First-principles data

Task: estimate the BLYP+D3 result for a Cu-for-Zn substitution (Cu_Zn) in ordered Mg0.25Zn0.75O (P-43m) (1/12 substitution).
Answer: cell spin magnetic moment 1 μ_B and max. atomic spin moment ms 0.550 μ_B

Q: What does PBEsol give for a neutral Al vacancy (V_Al) in AlBN2 (P-4m2) (periodic cell with 64 atoms)?
A: The cell spin magnetic moment is 0.999 μ_B and the max. atomic spin moment ms is 0.162 μ_B.

Q: What does PBEsol give for a Ge-for-P substitution (Ge_P) in Ca3PCl3 (Pm-3m) (1/4 substitution)?
A: The cell spin magnetic moment is 0.968 μ_B and the max. atomic spin moment ms is 0.587 μ_B.

Task: estimate the TASK result for a N-for-O substitution (N_O) (next to 3 Mg and 1 Zn) in MgZn2O3 (P3m1) (16.7% N doping).
Answer: cell spin magnetic moment 0.996 μ_B and max. atomic spin moment ms 0.394 μ_B

Task: estimate the PBEsol result for an O-for-F substitution (O_F) in α-quartz BeF2 (16.7% O doping).
Answer: cell spin magnetic moment 1 μ_B and max. atomic spin moment ms 0.652 μ_B

Task: estimate the PBE result for a neutral Ca vacancy (V_Ca) in Ba2CaWO6 (I4/m) (periodic cell with 40 atoms).
Answer: cell spin magnetic moment 2 μ_B and max. atomic spin moment ms 0.117 μ_B

Q: What does PBE give for Te substituting for Br in Na4Br3Cl (Pm-3m) (16.7% Te)?
A: The cell spin magnetic moment is 1 μ_B and the max. atomic spin moment ms is 0.499 μ_B.

Task: estimate the r2SCAN+D3(BJ) result for a neutral Sn vacancy (site 1 of 2) in PbSn3O8 (Cmmm) (24-atom cell).
Answer: cell spin magnetic moment 4 μ_B and max. atomic spin moment ms 0.434 μ_B

Q: What does r²SCAN give for a neutral Sr vacancy (V_Sr) in Sr2HfTiO6 (I4/m) (periodic cell with 40 atoms) (remark: doubtful)?
A: The cell spin magnetic moment is 2 μ_B.

Task: estimate the PBE+U result for a Ga-for-Mn substitution (Ga_Mn) in MnSe (R-3m) (1/14 substitution).
Answer: cell spin magnetic moment 4 μ_B and max. atomic spin moment ms 4.544 μ_B

Task: estimate the PBEsol result for Pb substituting for In in ScInGa2O6 (R3) (1 in 4).
Answer: cell spin magnetic moment 0.926 μ_B and max. atomic spin moment ms 0.211 μ_B

Task: estimate the RPBE result for a neutral Sb-on-Ga antisite defect (Sb_Ga) (site 3 of 3) in ordered Ga0.5Al0.5Sb (P3m1) (periodic cell with 36 atoms) (remark: doubtful).
Answer: cell spin magnetic moment 0.009 μ_B

Q: What does LDA give for Cd substituting for Li (site 1 of 2) in Li4NaF5 (I4/mmm) (1 in 20) (remark: doubtful: a missing or small moment may come from starting with too little spin, or none)?
A: The cell spin magnetic moment is 0.000 μ_B and the max. atomic spin moment ms is 0.000 μ_B.

Task: estimate the PBEsol+D3(BJ) result for a Pb-for-Li substitution (Pb_Li) in NaCl-type LiH (1/27 substitution) (remark: doubtful).
Answer: cell spin magnetic moment 0.101 μ_B and max. atomic spin moment ms 0.032 μ_B

Q: What does r²SCAN give for Pb substituting for Pt in Fe6PtPd (P4/mmm) (1 in 4) (remark: doubtful)?
A: The cell spin magnetic moment is 72.48 μ_B.

Task: estimate the PBE+D3 result for neutral interstitial H (H_i) in Sr3AsCl3 (Pm-3m) (periodic cell with 28 atoms).
Answer: cell spin magnetic moment 1 μ_B and max. atomic spin moment ms 0.422 μ_B

Q: What does PBEsol give for a neutral Cd vacancy (V_Cd) in CdO (F-43m) (periodic cell with 32 atoms) (remark: doubtful: the moment doesn't fit the electron count, so bands are partly filled on this k-mesh)?
A: The cell spin magnetic moment is 1.767 μ_B and the max. atomic spin moment ms is 0.212 μ_B.

Q: What does BLYP give for a neutral Mn vacancy (V_Mn) in 4H-BaMnO3 (P6_3/mmc) (periodic cell with 40 atoms) (remark: not the ground state)?
A: The cell spin magnetic moment is 17 μ_B and the max. atomic spin moment ms is 2.515 μ_B.

Q: What does WC give for a neutral Cd-on-Sn antisite in MgCdSnSiO6 (R3) (70-atom cell)?
A: The cell spin magnetic moment is 2 μ_B and the max. atomic spin moment ms is 0.243 μ_B.

Q: What does PBEsol give for a neutral Ge vacancy (V_Ge) in Zn2GeO4 (I-42d) (periodic cell with 28 atoms)?
A: The cell spin magnetic moment is 4 μ_B and the max. atomic spin moment ms is 0.631 μ_B.

Q: What does PBE give for a neutral Ni vacancy (V_Ni) in L12 Pt3Ni (periodic cell with 32 atoms) (remark: doubtful)?
A: The cell spin magnetic moment is 1.117 μ_B.

Task: estimate the PBEsol result for a Ge-for-Al substitution (Ge_Al) (site 2 of 2) in ScGaAl2O6 (R3) (1/8 substitution).
Answer: cell spin magnetic moment 0.940 μ_B and max. atomic spin moment ms 0.292 μ_B

Task: estimate the PBEsol result for a Nb-for-W substitution (Nb_W) in a sheet of WSe2 (25% Nb doping) (remark: doubtful).
Answer: cell spin magnetic moment 0.271 μ_B and max. atomic spin moment ms 0.056 μ_B

Q: What does LAK give for a Se-for-Cl substitution (Se_Cl) (4-fold site) in Rb3Cr2Cl9 (P6_3/mmc) (1/18 substitution) (remark: doubtful)?
A: The cell spin magnetic moment is 11 μ_B and the max. atomic spin moment ms is 2.924 μ_B.

Q: What does PBEsol give for a neutral N interstitial in AlN (F-43m) (32-atom cell)?
A: The cell spin magnetic moment is 1 μ_B and the max. atomic spin moment ms is 0.425 μ_B.

Q: What does PW91 give for a neutral Cd vacancy (V_Cd) (next to 4 Te) in Cd3SeTe2 (P6_3mc) (periodic cell with 36 atoms) (remark: doubtful: the moment doesn't fit the electron count, so bands are partly filled on this k-mesh)?
A: The cell spin magnetic moment is 0.558 μ_B and the max. atomic spin moment ms is 0.050 μ_B.

Q: What does PBEsol give for a neutral F vacancy in KBe2BO3F2 (R32) (36-atom cell)?
A: The cell spin magnetic moment is 1 μ_B and the max. atomic spin moment ms is 0.052 μ_B.

Task: estimate the HSE06 result for a Hf-for-In substitution (Hf_In) (site 1 of 2) in ordered In0.5Al0.5Sb (Cm) (12.5% Hf doping) (remark: doubtful: the k-mesh, or the interpolation on it, may be too coarse).
Answer: cell spin magnetic moment 1 μ_B and max. atomic spin moment ms 0.524 μ_B

Q: What does PBEsol give for a N-for-O substitution (N_O) (site 2 of 6) in ordered Hf0.75Zr0.25O2 (Amm2) (1/16 substitution)?
A: The cell spin magnetic moment is 0.999 μ_B and the max. atomic spin moment ms is 0.422 μ_B.

Q: What does rev-vdW-DF2 give for a neutral H vacancy (V_H) in β-H2NiO2 (+0.75% biaxial strain in the (0001) plane, 45-atom supercell)?
A: The cell spin magnetic moment is 17 μ_B and the max. atomic spin moment ms is 1.565 μ_B.

Q: What does PBEsol give for a neutral I vacancy (site 2 of 2) in TlGeI3 (Cmcm) (30-atom cell) (remark: doubtful)?
A: The cell spin magnetic moment is 0.467 μ_B and the max. atomic spin moment ms is 0.083 μ_B.

Q: What does LDA give for a neutral As vacancy (site 1 of 2) in Ga5P2As3 (Cm) (30-atom cell) (remark: doubtful)?
A: The cell spin magnetic moment is 0.304 μ_B and the max. atomic spin moment ms is 0.042 μ_B.